Computed values

A Ga atom (neighbours O at 1.82, 1.84, 1.84 and 1.87 Å; nearest metal Ga at 3.08 Å) in amorphous InGaZnO4 (defect-free, quenched sample 2) was studied in DFT-r2SCAN (remark: not checked against measurements; a learned potential made the glass), where its initial-state chemical shift of the Ga 1s binding energy from its mean in the defect-free film equals -0.07 eV.